Simulation summary

crystal; case; method; remark; mean cation Bader charge Q_B in cation layer 1 from the positively polarised surface [e]; mean cation Bader charge Q_B in cation layer 2 from the positively polarised surface [e]; mean cation Bader charge Q_B in cation layer 3 from the positively polarised surface [e]; mean cation Bader charge Q_B in cation layer 4 from the positively polarised surface [e]; mean cation Bader charge Q_B in cation layer 5 from the positively polarised surface [e]; mean cation Bader charge Q_B in cation layer 6 from the positively polarised surface [e]
freestanding (001)-oriented HfO2 thin film 8 cation layers thick, cut from the ferroelectric orthorhombic Pca2_1 phase; polar c axis, F⁻ adsorption on the positive face and F-for-O substitution on the negative face, 1 of each per 26 Å² surface cell; r²SCAN+rVV10; not checked against measurements; 2.63; 2.66; 2.66; 2.66; 2.66; 2.66